Calculated properties

Formula & Symmetry & Case & Theory & Remark & Result \\
\hline
m-HfO2 & - & v_O-Si_Hf associate, on the O site with 3 Hf neighbours at a mean 2.08 Å, net spin 0 μB at charge -2 and 1 μB at charge -3, in a metastable form at charge -3 & r²SCAN & it has rearranged away from the named sites; one charge is never the lowest (negative U) & generalized coordinate change ΔQ, charge states -2/-3 4.26 amu^½ Å; largest shift in atomic position between the relaxed -2 and -3 charge states 0.32 Å \\
alpha-quartz SiO2 & #154 & v_O-Mg_Si associate, net spin 1 μB at charge +1 and 0 μB at charge 0 & HISS & - & generalized coordinate change ΔQ, charge states +1/0 2.56 amu^½ Å; largest shift in atomic position between the relaxed +1 and 0 charge states 0.24 Å \\
4H-SiC & - & Ru_i, net spin 1 μB at charge +1 and 0 μB at charge 0, in a metastable form at charge 0 & DD-r2SCAN & one charge is never the lowest (negative U) & generalized coordinate change ΔQ, charge states +1/0 3.58 amu^½ Å; largest shift in atomic position between the relaxed +1 and 0 charge states 0.31 Å \\
GaN & - & F_i-v_Ga associate, net spin 0 μB at charge -2 and 1 μB at charge -3 & HSE06 & one charge is never the lowest (negative U) & generalized coordinate change ΔQ, charge states -2/-3 6.42 amu^½ Å; largest shift in atomic position between the relaxed -2 and -3 charge states 1.25 Å \\